Calculated properties

| Formula | Space group | System | Functional | Remark | Formation energy [eV] |
|---|---|---|---|---|---|
| TaHf2SSe5 | - | neutral sulfur-on-selenium antisite (SSe) (site 2 of 5) in a sheet, pure-element reservoirs, 27-atom supercell | HSE | doubtful: it includes the strain energy of another functional's geometry | -0.30 |
| Sc6IrAg5 intermetallic | Immm | neutral silver vacancy defect (VAg) (site 2 of 3), pure-element reservoirs, 24-atom supercell | r²SCAN | - | 1.10 |